Computed values

Co3Ni4Ge in R-3m
functional: r2SCAN
E_form: 0.0 eV atom⁻¹

Cu2Mn4WTe8 in P-42m
functional: r2SCAN+rVV10
net spin moment: 0.0 μB per atom

Ag2NiCl6 in C2/m
functional: r2SCAN+U
theoretical density: 3.72 g/cc
decomposition energy ΔEd (compound minus competing phases): 30 meV/atom

Zr5Pb3Si in P63/mcm
functional: r2SCAN
bulk modulus B0: 109 GPa

AgGaS2 in R-3m
functional: HSE06
calculated Eg: 0.8 eV
observed: AgGaS2 (I-42d): band gap = 2.73 eV (direct)

La12Fe6Sb in Im-3
functional: r2SCAN
remark: the magnetic order is undecided
highest magnetic moment on any atom: 2.32 μB
net magnetization: 0.00 T
spin polarization ratio at the Fermi energy (absolute value): 0.00 %
E(lowest non-FM order) − E(FM): -19 meV per magnetic atom

Ba5B29O4 in P21/c
functional: r2SCAN
theoretical density: 4.32 g/cc
decomposition energy ΔEd (compound minus competing phases): 9 meV/atom
cohesive energy Ec: 6.20 eV atom⁻¹

LiCo3C in Pm-3m
functional: r2SCAN
theoretical density: 6.11 g/cc
cohesive energy Ec: 4.53 eV atom⁻¹
Fermi-level density of states: 0.319 per eV per atom

(011) ordered Sr0.375Ca0.625MnO3 surface in Pm
functional: r2SCAN
remark: may be polar
γ_surf: 1.5 J/m2

CuFeHf2O6 in P-31m
functional: r2SCAN+U
theoretical density: 7.42 g/cc
decomposition energy ΔEd (compound minus competing phases): 319 meV/atom

GeBPO5 in Pna21
functional: r2SCAN+rVV10
E_form: -2.2 eV atom⁻¹

Nb33B6N14 in P321
functional: PBEsol
E_form: -1.0 eV atom⁻¹